CuO, sheet by MACE-MPA-0 (machine-learned potential) => lowest optical-branch frequency at the BZ center (negative for an imaginary mode) 34.82 cm⁻¹